1. Pb2Se3 (R-3c), -1% biaxial strain in the (0001) plane: rev-vdW-DF2 density of electronic states g(E) within roughly 0.2 eV on either side of the Fermi level 0.944 states/eV per atom, strain energy per atom 0.908 meV/atom, average in-plane stress (σ_xx + σ_yy)/2 (tensile > 0) -0.402 GPa
2. Au₃Cu (I4/mmm, no. 139): BEEF-vdW density of electronic states g(E) within roughly 0.2 eV on either side of the Fermi level 0.292 states/eV per atom, ⟨v_F⟩ 11.55 10⁵ m/s
3. Pt₂NiRu₃ (R3m, no. 160): DFT-r2SCAN density of electronic states g(E) within roughly 0.2 eV on either side of the Fermi level 1.153 states/eV per atom
4. Sr₂Cu₆Sn (C2/m, no. 12): SOGGA11 density of electronic states g(E) within roughly 0.2 eV on either side of the Fermi level 0.427 states/eV per atom
5. HfTiW₂Si₂ (Amm2, no. 38): DFT-r2SCAN density of electronic states g(E) within roughly 0.2 eV on either side of the Fermi level 0.494 states/eV per atom
6. Hf₃Mn₂Co₂ (C2/m, no. 12): DFT-r2SCAN density of electronic states g(E) within roughly 0.2 eV on either side of the Fermi level 0.689 states/eV per atom, spin polarization ratio near the Fermi energy -5.17 %, largest local spin magnetic moment μ_spin 3.682 Bohr magnetons
7. Fe₂Te (Cmcm, no. 63), at the lattice parameters of Ni₂Te: r²SCAN+rVV10 density of electronic states g(E) within roughly 0.2 eV on either side of the Fermi level 0.611 states/eV per atom, spin polarization ratio near the Fermi energy -17.33 %, largest local spin magnetic moment μ_spin 2.878 Bohr magnetons
8. Mg₂NiCd (Fm3̄m, no. 225), at the lattice parameters of Mg₂NiCu: DFT-r2SCAN density of electronic states g(E) within roughly 0.2 eV on either side of the Fermi level 0.334 states/eV per atom, ⟨v_F⟩ 9.414 10⁵ m/s, elastic constant C11 157.5 GPa, elastic constant C12 128.6 GPa, elastic constant C44 83.64 GPa, largest local spin magnetic moment μ_spin 0.000 Bohr magnetons
9. Ti (R-3m), -0.8% uniaxial strain along [1-100]: AM05 density of electronic states g(E) within roughly 0.2 eV on either side of the Fermi level 1.266 states/eV per atom, ⟨v_F⟩ 2.680 10⁵ m/s
10. AlNb₄Mo₅ (P4/mmm, no. 123): DFT-HSE06 density of electronic states g(E) within roughly 0.2 eV on either side of the Fermi level 0.467 states/eV per atom
11. Pt₅NiCu₄ (P4/mmm, no. 123): TASK density of electronic states g(E) within roughly 0.2 eV on either side of the Fermi level 0.731 states/eV per atom, spin polarization ratio near the Fermi energy -28.88 %, largest local spin magnetic moment μ_spin 1.072 Bohr magnetons
12. YNi₂Pb (P6₃/mmc, no. 194), at the lattice parameters of YNi₂Ga: DFT-PBEsol density of electronic states g(E) within roughly 0.2 eV on either side of the Fermi level 0.599 states/eV per atom